Computed values

PBEsol predicts that the (110) surface of CeSi<sub>2</sub> (cerium disilicide) (I4<sub>1</sub>/amd) (7.1 Å film) has a work function of 3.73 eV.
r2SCAN+D3(BJ)-ATM predicts that the (110) surface of Mg<sub>4</sub>Au<sub>5</sub>Al (P4/mmm) (9.2 Å film) has a work function of 4.25 eV.